Calculated properties

r2SCAN+rVV10//rev-vdW-DF2 run on reaction cyclo[CH(SiCl3)CHCHCHCH]* → cyclo[CH(SiCl2)CHCHCHCH]* + Cl* on Si-terminated C49-TiSi2(021) (axes a < c < b) (remark: the same calculation in rev-vdW-DF2 missed its lab check; DFT didn't follow the whole path) finished: energy barrier for the surface reaction from the adsorbed initial state = 0.76 eV, transition-state energy relative to the gas-phase reactant = -0.61 eV
optB88-vdW//rev-vdW-DF2 run on Rh(C2H4)2* → Rh(C2H4)* + C2H4* on Rh(111) (remark: the same calculation in rev-vdW-DF2 missed its lab check) finished: energy barrier for the surface reaction from the adsorbed initial state = 0.11 eV
optB88-vdW//rev-vdW-DF2 run on reaction Ru(cymene)(tmm)* → Ru(tmm)* + cymene* on Ru(0001), cymene: p-cymene, tmm: trimethylenemethane (remark: the same calculation in rev-vdW-DF2 missed its lab check; DFT didn't follow the whole path; the saddle is mainly another motion than the bond's breaking) finished: energy barrier for the surface reaction from the adsorbed initial state = 0.88 eV, transition-state energy relative to the gas-phase reactant = -0.85 eV
optB88-vdW//rev-vdW-DF2 run on the reaction Sc(CH3CH(CH2)CH3)I2* → Sc(CH3C(CH2)CH3)I2* + H* on Al/Sc-terminated Al3Sc(111) (remark: the same calculation in rev-vdW-DF2 missed its lab check; the barrier may be too low, as DFT didn't follow the whole path) finished: energy barrier for the surface reaction from the adsorbed initial state = 0.64 eV
optB88-vdW//rev-vdW-DF2 run on splitting of SiFCH3* into CH3* + SiF* on the mixed nickel/silicon-terminated NiSi(111) surface (remark: the same calculation in rev-vdW-DF2 missed its lab check) finished: energy barrier for the surface reaction from the adsorbed initial state = 1.10 eV
rev-vdW-DF2 run on elementary step MoOI2* + * → MoOI* + I* on Mo(321) (remark: this method missed its lab check; a bond is so stretched that an adsorbate may be little more than its pieces) finished: energy barrier for the surface reaction from the adsorbed initial state = 0.06 eV
optB88-vdW//rev-vdW-DF2 run on the reaction chain-C6* → CCCC* + C2* on Si-terminated NiSi2(111), chain-C6: a chain of bare carbon atoms (remark: the same calculation in rev-vdW-DF2 missed its lab check; the surface itself rearranges) finished: energy barrier for the surface reaction from the adsorbed initial state = 1.92 eV
optB88-vdW//rev-vdW-DF2 run on the reaction HCOOH* → HCO* + OH* on Ir(211) (remark: the same calculation in rev-vdW-DF2 missed its lab check) finished: energy barrier for the surface reaction from the adsorbed initial state = 0.47 eV, transition-state energy relative to the gas-phase reactant = -0.65 eV
optB88-vdW//rev-vdW-DF2 run on reaction chain-C6* → 2 CCC* on Ru/Si-terminated CsCl-type RuSi(110), chain-C6: a chain of bare carbon atoms (remark: the same calculation in rev-vdW-DF2 missed its lab check) finished: energy barrier for the surface reaction from the adsorbed initial state = 1.83 eV
optB88-vdW//rev-vdW-DF2 run on formation of Ta(HF)(NH)F* from Ta(NH2)F2* on the N-terminated (10-11) facet of ε-phase TaN (remark: the same calculation in rev-vdW-DF2 missed its lab check) finished: energy barrier for the surface reaction from the adsorbed initial state = 2.14 eV
RPBE//rev-vdW-DF2 run on dissociation of SiIN(C(CH3)(NCH3))(CH3)* into Me-amd* and SiI* on Si-terminated CoSi2(111), Me-amd: N,N'-dimethylacetamidinate finished: energy barrier for the surface reaction from the adsorbed initial state = 1.19 eV
r2SCAN+rVV10//rev-vdW-DF2 run on surface decomposition of NbBr5* to NbBr4* + Br* on the Si termination of NbSi2(10-12) (remark: the same calculation in rev-vdW-DF2 missed its lab check; it probably has a faster way to split) finished: energy barrier for the surface reaction from the adsorbed initial state = 0.11 eV, transition-state energy relative to the gas-phase reactant = -2.86 eV
optB88-vdW//rev-vdW-DF2 run on decomposition of the PH adsorbate to H and P adatoms on mixed Co/Si-terminated CoSi(100) (remark: the same calculation in rev-vdW-DF2 missed its lab check) finished: energy barrier for the surface reaction from the adsorbed initial state = 0.01 eV
optB88-vdW//rev-vdW-DF2 run on the reaction Ir(Me-amd)(CO)2* → Ir(CO)2* + Me-amd* on Si-terminated IrSi(011) (axes b < a < c), Me-amd: N,N'-dimethylacetamidinate (remark: the same calculation in rev-vdW-DF2 missed its lab check) finished: energy barrier for the surface reaction from the adsorbed initial state = 0.22 eV, transition-state energy relative to the gas-phase reactant = -3.20 eV
RPBE//rev-vdW-DF2 run on transfer of one CH3CH(CH3)O ligand from adsorbed Al(CH3CH(CH3)O)(CH3)2 to the Al-terminated γ-TiAl(110) surface to leave adsorbed Al(CH3)2 finished: energy barrier for the surface reaction from the adsorbed initial state = 0.72 eV, transition-state energy relative to the gas-phase reactant = -0.02 eV
r2SCAN+rVV10//rev-vdW-DF2 run on elementary step BH2OCH(CH2N(CH3)2)(CH3)* → BH2* + dmap* over Ni(111), dmap: 1-dimethylamino-2-propoxide (remark: the same calculation in rev-vdW-DF2 missed its lab check) finished: energy barrier for the surface reaction from the adsorbed initial state = 0.89 eV, transition-state energy relative to the gas-phase reactant = -1.19 eV
r2SCAN+rVV10//rev-vdW-DF2 run on the reaction CH2CH* → CH2C* + H* on Al/Ni-terminated NiAl(110) (remark: the same calculation in rev-vdW-DF2 missed its lab check) finished: energy barrier for the surface reaction from the adsorbed initial state = 0.50 eV
r2SCAN+rVV10//rev-vdW-DF2 run on the reaction Ti(HBr)(NH)Br3* → Ti(NH)Br3* + HBr* on N/Ti-terminated TiN(100) (remark: the same calculation in rev-vdW-DF2 missed its lab check; freeing the products takes more than this barrier; a reactant or product has no intact minimum) finished: energy barrier for the surface reaction from the adsorbed initial state = 0.13 eV
RPBE//rev-vdW-DF2 run on the reaction AlH2(Cp)* → AlH2* + (Cp)* on Al-terminated RuAl(100) finished: energy barrier for the surface reaction from the adsorbed initial state = 0.77 eV, transition-state energy relative to the gas-phase reactant = -0.83 eV
optB88-vdW//rev-vdW-DF2 run on elementary step CH2CHCH* → CHCHCH* + H* on the Si-terminated (011) surface of PtSi (axes b < a < c) (remark: the same calculation in rev-vdW-DF2 missed its lab check; the barrier may be too low, as DFT didn't follow the whole path) finished: energy barrier for the surface reaction from the adsorbed initial state = 1.58 eV
r2SCAN+rVV10//rev-vdW-DF2 run on cleavage of hydrogen from surface-bound CH3CH2CH2CH3, with CH3CH2CH2CH2 and H both staying adsorbed, on tetragonal WSi2(112) terminated by silicon (remark: the same calculation in rev-vdW-DF2 missed its lab check) finished: energy barrier for the surface reaction from the adsorbed initial state = 1.30 eV, transition-state energy relative to the gas-phase reactant = 0.89 eV
rev-vdW-DF2 run on the reaction MoO2* → MoO* + O* on Si-terminated tetragonal MoSi2(112) (remark: this method missed its lab check; a much lower path may exist) finished: energy barrier for the surface reaction from the adsorbed initial state = 1.18 eV
r2SCAN+rVV10//rev-vdW-DF2 run on the reaction Al(CH2CHCH2)(C2H5)* → Al(CH2CHCH2)* + C2H5* on Al/Co-terminated CoAl(110) (remark: the same calculation in rev-vdW-DF2 missed its lab check; the slab's lower magnetic state isn't used) finished: energy barrier for the surface reaction from the adsorbed initial state = 1.05 eV
r2SCAN+rVV10//rev-vdW-DF2 run on surface decomposition of OSiO* to SiO* + O* on the Si termination of Mo3Si(110) (remark: the same calculation in rev-vdW-DF2 missed its lab check) finished: energy barrier for the surface reaction from the adsorbed initial state = 1.02 eV